Calculated properties

Calculations on the point defect Br_O in alpha-aluminium oxide (N↑ − N↓ equivalent to 0 μB at q = +5 and 1 μB at q = +4) with DFT-HSE06 (remark: it has rearranged away from the named sites; one charge is never the lowest (negative U); an unsure charge correction) yield a total mass-weighted distortion ΔQ (+5/+4) of 3.25 amu^½ Å and a ΔR_max between charge states +5 and +4 of 0.31 Å.
Calculations on Tc on Hf's site in monoclinic HfO2 in P21/c (net spin 3 μB at charge 0 and 2 μB at charge -1) with HISS yield a total mass-weighted distortion ΔQ (0/-1) of 1.44 amu^½ Å and a ΔR_max between charge states 0 and -1 of 0.12 Å.
With DFT-HSE06, we obtain for interstitial H near the interface of SiO2 on Si(001) under 1.5% biaxial tension (on the a-SiO2 side, 5.5 Å from interface 1, bonds: 1 O at charge +1, 1 Si at charge -1) (remark: one site in one model; this method missed its lab check; includes rebonding) a mass-weighted distortion ΔQ (+1/-1) of 8.4 amu^½ Å.
With DFT-HSE06, we obtain for the B_Si–H_i pair in beta-trisilicon tetranitride (N↑ − N↓ equivalent to 1 μB at q = -1 and 0 μB at q = -2, higher-lying local minimum at q = -2) (remark: one charge is never the lowest (negative U); it has rearranged away from the named sites; the pair isn't bound at some charges) a total mass-weighted distortion ΔQ (-1/-2) of 2.91 amu^½ Å and a ΔR_max between charge states -1 and -2 of 0.85 Å.
Calculations on the point defect Co_Hf in ordered Hf0.5Zr0.5O2 in No. 7 (N↑ − N↓ equivalent to 5 μB at q = 0 and 4 μB at q = -1) with DD-r2SCAN (remark: the same atoms are lower as another defect) yield a total mass-weighted distortion ΔQ (0/-1) of 2.99 amu^½ Å and a ΔR_max between charge states 0 and -1 of 0.23 Å.
With HISS, we obtain for Tc on Ga's site in beta-Ga2O3 in C2/m (on the Ga site with 4 O neighbours at a mean 1.84 Å, net spin 1 μB at charge +3 and 2 μB at charge +2, in a metastable form at charge +2) a total mass-weighted distortion ΔQ (+3/+2) of 2.18 amu^½ Å and a ΔR_max between charge states +3 and +2 of 0.09 Å.
Calculations on the N_Ge–Va_Ge pair in Ge (germanium) (N↑ − N↓ equivalent to 1 μB at q = -2 and 0 μB at q = -3) with DFT-HSE06 (remark: depends on the cell's size) yield a total mass-weighted distortion ΔQ (-2/-3) of 2.73 amu^½ Å and a ΔR_max between charge states -2 and -3 of 0.13 Å.
Calculations on a vacancy of Zr in monoclinic ZrO2 in P21/c (net spin 0 μB at charge -2 and 1 μB at charge -3, in a metastable form at charge -3) with HISS (remark: one charge is never the lowest (negative U)) yield a total mass-weighted distortion ΔQ (-2/-3) of 6.89 amu^½ Å and a ΔR_max between charge states -2 and -3 of 1.23 Å.
Calculations on the Va_O–H_i pair in InGaZnO4 (indium gallium zinc oxide) in No. 10 (ordered cation arrangement, at the O site with 3 In and 1 Zn nearest neighbours, mean distance 2.12 Å, net magnetization 1 μB in charge state +2 and 0 μB in charge state +1, metastable structure in charge state +1) with DFT-HSE06 (remark: one charge is never the lowest (negative U); the pair isn't bound at some charges) yield a total mass-weighted distortion ΔQ (+2/+1) of 6.89 amu^½ Å and a ΔR_max between charge states +2 and +1 of 0.76 Å.
Calculations on the point defect C_O in quartz (silicon dioxide) in No. 154 (N↑ − N↓ equivalent to 1 μB at q = +1 and 2 μB at q = 0, higher-lying local minimum at q = 0) with DD-r2SCAN (remark: one charge is never the lowest (negative U)) yield a total mass-weighted distortion ΔQ (+1/0) of 11.91 amu^½ Å and a ΔR_max between charge states +1 and 0 of 0.90 Å.
With HISS, we obtain for the Sn_Ga–Va_N pair in GaN (gallium(III) nitride) (N↑ − N↓ equivalent to 0 μB at q = +2 and 1 μB at q = +1) a total mass-weighted distortion ΔQ (+2/+1) of 2.56 amu^½ Å and a ΔR_max between charge states +2 and +1 of 0.15 Å.
With HISS, we obtain for the point defect Mo_i in 4H-carborundum in No. 186 (N↑ − N↓ equivalent to 2 μB at q = +2 and 1 μB at q = +1) (remark: the spin is unsure) a total mass-weighted distortion ΔQ (+2/+1) of 0.65 amu^½ Å and a ΔR_max between charge states +2 and +1 of 0.05 Å.
Calculations on the Va_Si–F_i pair in zinc-blende Si0.5Ge0.5 (ordered-alloy cell, N↑ − N↓ equivalent to 0 μB with defect charge +1 and 1 μB with defect charge 0) with DD-r2SCAN (remark: the same atoms are lower as another defect) yield a total mass-weighted distortion ΔQ (+1/0) of 3.28 amu^½ Å and a ΔR_max between charge states +1 and 0 of 0.38 Å.
Calculations on interstitial hydrogen near the interface between amorphous HfO2 and the underlying amorphous In2O3 (on the a-HfO2 side, 5.4 Å from interface 2, bonds: 1 O at charge +1, 2 Hf at charge -1) with DFT-HSE06 (remark: one site in one model; a metastable level; this method missed its lab check; includes rebonding) yield a mass-weighted distortion ΔQ (0/-1) of 18.3 amu^½ Å.
With DFT-HSE06, we obtain for a vacancy of In in CuAu-I ordered InGaAs2 in P-4m2 (net spin 1 μB at charge 0 and 2 μB at charge -1) a total mass-weighted distortion ΔQ (0/-1) of 7.57 amu^½ Å and a ΔR_max between charge states 0 and -1 of 0.47 Å.
Calculations on a near-interface O dangling bond bonded to two Al for a-Al2O3 on 1L-MoS2 (d_int = 1.2 Å (in a-Al2O3, from interface #1)) with HSE06+D3(BJ) (remark: one site in one model; the defect moves or rebonds away from this site; includes a wider rearrangement of the stack; not converged with the cell's size; its depth differs with its charge; this method missed its lab check; includes rebonding) yield a mass-weighted distortion ΔQ (+1/-1) of 79.9 amu^½ Å.